Computed values

r2SCAN+U predicts that a neutral missing oxygen atom in BaTi2O5 (No. 62) has a change in total supercell magnetisation on introducing a vacancy of 2 Bohr magnetons.